Calculated properties

Crystal, Case, Functional, Ground-state q_Bader(Pt) [e], Bader charge of Pt with the core hole (hole charge included) [e]
Pt(111) (clean surface), "surface Pt atom (bonded to 9 Pt, and to O of the adsorbate; 0.1 Å above the adsorbate-free surface's top heavy atom) beside intact adsorbed HCOOH, coverage 0.94 per nm²", r2SCAN on r2SCAN+rVV10 geometries, 0.14, 0.16